Computed values

## SrPb2Sn3Se9 [C2]
PBEsol results
formation energy referenced to the Amm2 phases of PbSnSe3 and SrSnSe3: 0.071 meV atom⁻¹